DFT results

Within r2SCAN, NiRhRuO6 (space group P-31c) is found to have a Weiss constant θ of -121 K.
Within r²SCAN+rVV10, CsCuPS3 (space group P21/c) is found to have an electron band mass of 1.30 mₑ.
PtO2 (space group P63mc) was studied in r²SCAN+rVV10, where its B/G ratio equals 1.67, its compressional wave velocity equals 4.00 km s⁻¹, its shear-wave speed c_s equals 2.31 km s⁻¹, its average sound speed v_avg equals 2.56 km s⁻¹, its Debye temperature (Θ_D) equals 337 K and its minimum lattice contribution to the thermal conductivity equals 0.94 W/m·K.
Within r²SCAN+U+rVV10, RbMnSn2Cl8 (space group P-1) is found to have a volume of 27.1 Å3/atom.
BaSr3Cu2 (space group C2/m) was studied in r²SCAN+rVV10, where its ρ × λ (worst axis) equals 49.0 ×10⁻¹⁶ Ω m² and its charge-current spin polarization P_j equals 7 %.
TlVAsI6 (space group P312) was studied in r²SCAN + SOC, where its magnetic anisotropy energy density equals 0.065 MJ/m³ and its anisotropy energy E_ani equals 0.14 meV per magnetic atom.
Within r2SCAN, Pb4AlSb3O13 (space group R3m) is found to have an unsigned quadrupole coupling constant (QCC) of Sb of 178 MHz and a frequency of the uppermost Sb NQR line of 53.4 MHz.
Within HSE06, C3H6NO5PZn (space group P21/c) is found to have a calculated direct band gap of 6.58 eV and a calculated electronic band gap E_g with SOC included of 6.58 eV.